DFT results

| crystal | space group | system | theory | remark | result | lab value |
|---|---|---|---|---|---|---|
| NbRu₂Al | P4/mmm, no. 123 | -0.5% biaxial strain in the (100) plane | AM05 | - | DOS near E_F (about ±0.2 eV) 0.304 states/eV per atom; mean Fermi velocity ⟨v_F⟩ 4.599 10⁵ m/s; strain energy E_s 1.187 meV per atom; mean biaxial stress (tension positive) -2.303 GPa | - |
| Mn₃CoNi₄ | P4/mmm, no. 123 | +3% biaxial strain in the (001) plane, other dimensions held | r²SCAN | - | DOS near E_F (about ±0.2 eV) 0.511 states/eV per atom; spin polarization near the Fermi level -46.08 %; maximum local spin moment 3.677 μB | - |
| BaCdAg₂Te₂F₂ | P4mm, no. 99 | - | PBEsol | - | DOS near E_F (about ±0.2 eV) 0.208 states/eV per atom | - |
| PbCd2Se2Te | P3m1 | on the lattice of PbMg2Se2Te | r²SCAN | - | DOS near E_F (about ±0.2 eV) 0.048 states/eV per atom | - |
| NbSn2S2Se4 | P3m1 | -1.2% biaxial strain in the (0001) plane | r2SCAN+D3(BJ) | - | DOS near E_F (about ±0.2 eV) 0.511 states/eV per atom; strain energy E_s 3.738 meV per atom; mean biaxial stress (tension positive) -2.129 GPa | - |
| RhNiAgAl₃ | Amm2, no. 38 | - | LDA | - | DOS near E_F (about ±0.2 eV) 0.358 states/eV per atom | - |
| IrHgTe4 | P2/m | - | r²SCAN | - | DOS near E_F (about ±0.2 eV) 0.430 states/eV per atom | - |
| V₂ReS₆ | Cm, no. 8 | - | HSEsol+SOC | - | DOS near E_F (about ±0.2 eV) 0.301 states/eV per atom | - |
| In₄N₂PAs | Cm, no. 8 | - | HSE06 | - | DOS near E_F (about ±0.2 eV) 0.088 states/eV per atom | - |
| Ti3MoC4 | R-3m | - | BEEF-vdW | - | DOS near E_F (about ±0.2 eV) 0.300 states/eV per atom | - |
| CdScBi | P4/nmm, no. 129 | - | vdW-DF2 | - | DOS near E_F (about ±0.2 eV) 0.446 states/eV per atom | - |
| AgNiSn | F-43m, no. 216 | - | rSCAN | - | DOS near E_F (about ±0.2 eV) 0.504 states/eV per atom; mean Fermi velocity ⟨v_F⟩ 8.635 10⁵ m/s | - |
| W2N | P-31m | on the lattice of Cr2N | r²SCAN | - | DOS near E_F (about ±0.2 eV) 0.376 states/eV per atom; G_VRH 281.4 GPa; isotropic Young's modulus in the Voigt–Reuss–Hill (VRH) scheme 770.2 GPa; second-order elastic constant C11 1312 GPa; second-order elastic constant C12 680.0 GPa; second-order elastic constant C13 910.6 GPa | W2N (fcc, Fm-3m): Young's modulus = 295 GPa (film, 298 K, nanoindentation) |
| PdNi₂In | P4/mmm, no. 123 | - | PBEsol | - | DOS near E_F (about ±0.2 eV) 1.015 states/eV per atom; mean Fermi velocity ⟨v_F⟩ 2.484 10⁵ m/s; spin polarization near the Fermi level -43.26 %; maximum local spin moment 0.280 μB | - |
| Ru₂Al₃ | I4/mmm, no. 139 | at 5 GPa | r²SCAN | - | DOS near E_F (about ±0.2 eV) 0.225 states/eV per atom | - |
| Ba₂IrO₄ | I4/mmm, no. 139 | +1% biaxial strain in the (001) plane | PBEsol | - | DOS near E_F (about ±0.2 eV) 0.547 states/eV per atom; strain energy E_s 2.662 meV per atom; mean biaxial stress (tension positive) 2.808 GPa | - |
| PbGeSi | P-3m1, no. 164 | on the lattice of SnGeSi | MS2 | - | DOS near E_F (about ±0.2 eV) 0.366 states/eV per atom | - |
| TiAl3-type TaPd₃ | - | +0.5% biaxial strain in the (110) plane | MS-PBEl | - | DOS near E_F (about ±0.2 eV) 0.343 states/eV per atom; mean Fermi velocity ⟨v_F⟩ 5.424 10⁵ m/s | - |
| Hf₃In₂ | R-3m, no. 166 | at 2 GPa | rSCAN | - | DOS near E_F (about ±0.2 eV) 0.879 states/eV per atom | - |
| Sc4GaC2Pb | P-6m2 | - | LAK | - | DOS near E_F (about ±0.2 eV) 0.172 states/eV per atom | - |
| HfTi2V2N5 | R3m | - | r²SCAN | - | DOS near E_F (about ±0.2 eV) 0.491 states/eV per atom | - |
| LiNbPt₂ | P4/mmm, no. 123 | - | PBEsol | - | DOS near E_F (about ±0.2 eV) 0.587 states/eV per atom; mean Fermi velocity ⟨v_F⟩ 5.751 10⁵ m/s; G_VRH 86.88 GPa; isotropic Young's modulus in the Voigt–Reuss–Hill (VRH) scheme 219.1 GPa; second-order elastic constant C11 297.4 GPa; second-order elastic constant C12 100.3 GPa | - |
| PtPdSi | P4/nmm | - | LAK | - | DOS near E_F (about ±0.2 eV) 0.172 states/eV per atom | - |
| Si₅C₃ | P-4m2, no. 115 | - | WC | doubtful | DOS near E_F (about ±0.2 eV) 0.277 states/eV per atom | - |
| Mn₄Cu₃Al | Immm, no. 71 | - | r²SCAN | - | DOS near E_F (about ±0.2 eV) 0.712 states/eV per atom | - |
| Heusler-type Mn₃Si | - | -0.5% uniaxial strain along [111] | PBEsol | doubtful | DOS near E_F (about ±0.2 eV) 0.991 states/eV per atom; mean Fermi velocity ⟨v_F⟩ 1.802 10⁵ m/s; spin polarization near the Fermi level 72.60 %; maximum local spin moment 2.223 μB; MCA energy (positive for easy-axis anisotropy) 0.001 meV per atom; magnetocrystalline anisotropy constant K (K > 0 for an easy axis) 0.021 MJ/m³ | unstrained Mn3Si (D0_3, Fm-3m): ordered moment = 0.19 μB (for Mn, 4.2 K, B/D sites) |
| VB3 | R-3m | - | AM05 | - | DOS near E_F (about ±0.2 eV) 0.164 states/eV per atom | - |
| PbCdS₂ | P4/mmm, no. 123 | - | PBEsol | - | DOS near E_F (about ±0.2 eV) 0.144 states/eV per atom | - |
| Cd₃SeTe₂ | Immm, no. 71 | - | WC | - | DOS near E_F (about ±0.2 eV) 0.385 states/eV per atom | - |
| AgTlO₂ | R-3m, no. 166 | - | SCAN | - | DOS near E_F (about ±0.2 eV) 0.233 states/eV per atom; mean Fermi velocity ⟨v_F⟩ 2.177 10⁵ m/s | - |
| CuSn₂Te₃ | Immm, no. 71 | - | PBEsol | - | DOS near E_F (about ±0.2 eV) 0.389 states/eV per atom | - |
| Mn₃FeB₃C | Pm, no. 6 | +2.4% biaxial strain in the (001) plane | TASK | - | DOS near E_F (about ±0.2 eV) 0.325 states/eV per atom; spin polarization near the Fermi level 17.55 %; maximum local spin moment 2.817 μB | - |